Calculated properties

non-crystalline In-Ga oxide of metal composition In:Ga = 2:1, In atom (bonded to 6 O at 2.09 to 2.58 Å), defect-free, quenched sample 6 by LAK on r2SCAN geometries (remark: such values missed their lab check, which had only other elements; a learned potential made the glass) => quadrupole coupling constant C_Q of ¹¹⁵In 247 MHz
amorphous In-Zn oxide (In:Zn = 2:1), In atom (bonded to 5 O; to 6 O without the defect; 2.37 Å from the defect) at an O vacancy holding one H (charge +1; as H on metal; the missing O was bonded to 4 In; nearest metals In at 2.1 Å, In at 2.2 Å, In at 2.4 Å, In at 2.8 Å and Zn at 3.7 Å) by HSE06 on r2SCAN geometries (remark: such values missed their lab check, which had only other elements; a learned potential made the glass; the structure isn't a minimum in HSE06) => quadrupole coupling constant C_Q of ¹¹⁵In -167 MHz
amorphous In-Zn oxide (In:Zn = 5:1), In atom (bonded to 5 O at 2.07 to 2.29 Å), defect-free, quenched sample 4 by LAK on r2SCAN geometries (remark: such values missed their lab check, which had only other elements; a learned potential made the glass; the sign means little, as η is near 1) => quadrupole coupling constant C_Q of ¹¹⁵In -136 MHz
amorphous In-Ga-Zn-O (In:Ga:Zn = 3:2:1), In atom (bonded to 5 O; to 6 O without the defect; 2.07 Å from the defect) at an O vacancy (charge 0; the missing O was bonded to 4 In; nearest metals In at 1.7 Å, In at 2.1 Å, In at 2.1 Å, In at 2.3 Å and Ga at 3.3 Å) by DFT (r2SCAN) (remark: such values missed their lab check, which had only other elements; a learned potential made the glass) => quadrupole coupling constant C_Q of ¹¹⁵In 240 MHz, asymmetry parameter η of the electric field gradient tensor 0.73
amorphous In-Ga-Zn oxide (In:Ga:Zn = 10:1:1), In atom (bonded to 6 O at 2.06 to 2.29 Å) (the higher in coupling of 2 such), defect-free, quenched sample 5 by r2SCAN with semicore states (remark: such values missed their lab check, which had only other elements; a learned potential made the glass) => quadrupole coupling constant C_Q of ¹¹⁵In 200 MHz